* In2Ga3Al3Sb8 (space group P1), neutral Al vacancy (site 1 of 3), 32-atom cell, from the pure elements: SCAN+rVV10 (remark: doubtful: it includes the strain energy of another functional's geometry) defect formation energy 2.27 eV